Simulation summary

| Formula | Symmetry | Functional | Remark | Result |
|---|---|---|---|---|
| Re2Co2Pd2GaAl | P-4m2 | PBEsol | - | DOS within ~0.2 eV of EF 0.943 states/eV per atom; degree of spin polarisation around EF 10.12 %; shear modulus (VRH average) 57.04 GPa; aggregate Young's modulus Y (VRH) 158.2 GPa; c11 258.2 GPa; c12 209.0 GPa |
| CaGeTe2 | P4/mmm | optB88-vdW | - | directionally averaged hole effective mass (harmonic mean) 0.133 m_0 |
| Na5NpO6 | C2/m | HSE06 | doubtful | directionally averaged hole effective mass (harmonic mean) 3.241 m_0 |
| Nb2Ti4Ta3 | P-3m1 | vdW-DF-cx | doubtful: it includes the strain energy of another functional's geometry | formation energy from the elements 0.1 eV/atom |
| SbGaH6 | Fm-3m | SevenNet-0 (machine-learned potential) | - | formation energy from the elements 0.3 eV/atom |
| NbFe2Al | P4/mmm | PET-OMat-S (machine-learned potential) | - | formation energy from the elements -0.3 eV/atom |
| ZrWSe4 | P2/m | r²SCAN+rVV10 | - | calculated band gap 0.0 eV |
| Ti3NbMn4 | Pmmm | mBEEF | - | DOS within ~0.4 eV of EF 1.098 states/eV per atom |